Computed values

LiLaNi4Si3 (Cmcm) by DFT (r2SCAN) → formation energy -0.63 eV per atom
TlOCl (#59) by HSE06+D3 → formation energy -0.74 eV per atom
Cs2HgSnO4 (#82) by r2SCAN+rVV10 → formation energy -1.41 eV per atom
Ag2HgSiTe4 (Pmn21) by r2SCAN+rVV10 → formation energy -0.10 eV per atom
Cs2AgLaCl6 (Fm-3m) by r2SCAN+rVV10 → formation energy -2.22 eV per atom
NiScF6 (#148) by r2SCAN+U → formation energy -3.03 eV per atom
Li3CoH6 (R-3) by DFT-PBE → formation energy -0.32 eV per atom
SrRhP (#194) by DFT-PBEsol → formation energy -0.94 eV per atom